Computed values

DFT (PBEsol) run on HfZr2MoB8 (space group Pmmm, orthorhombic), point defect Ta_Zr (site 2 of 2), 25% Ta doping finished: DOS near EF (about ±0.4 eV) = 0.256 states/eV per atom